According to PBEsol+DMFT, antimony incorporated on the phosphorus sublattice (next to 2 Co, 1 Fe and 1 P) in CoFeP4 (#10) (on 1 of 16 sublattice sites) has a largest lasting moment of a d shell in the paramagnet of 0.585 μB and a largest instantaneous moment of a d shell of 1.627 μB.
At the PBEsol+DMFT level, A15 SnV3 shows a largest lasting moment of a d shell in the paramagnet of 0.425 μB and a largest instantaneous moment of a d shell of 1.963 μB.
At the PBEsol+DMFT level, the (010) surface of BMnSi (#11) (film thickness 7.1 Å) shows a largest lasting moment of a d shell in the paramagnet of 1.084 μB, a largest instantaneous moment of a d shell of 2.204 μB and a mass enhancement of the quasiparticles of 1.827.
At the PBEsol+DMFT level, zinc incorporated on the chromium sublattice in a sheet of CrPS3Te (on 1 of 6 sublattice sites) shows a largest lasting moment of a d shell in the paramagnet of 3.139 μB and a largest instantaneous moment of a d shell of 3.360 μB.
At the PBEsol+DMFT level, Cr3Pt5 (#65) shows a largest lasting moment of a d shell in the paramagnet of 3.607 μB and a largest instantaneous moment of a d shell of 3.832 μB.
At the PBEsol+DMFT level, CoFe2Si (#139) shows a largest lasting moment of a d shell in the paramagnet of 1.006 μB, a largest instantaneous moment of a d shell of 1.871 μB and a mass enhancement of the quasiparticles of 2.590.
According to PBEsol+DMFT, the (110) surface of InPd2Zr (#123) (film thickness 4.8 Å) has a largest lasting moment of a d shell in the paramagnet of 0.021 μB, a largest instantaneous moment of a d shell of 0.777 μB and a mass enhancement of the quasiparticles of 1.011.
At the PBEsol+DMFT level, Ni8Ru (#139) shows a largest lasting moment of a d shell in the paramagnet of 0.484 μB and a largest instantaneous moment of a d shell of 1.595 μB.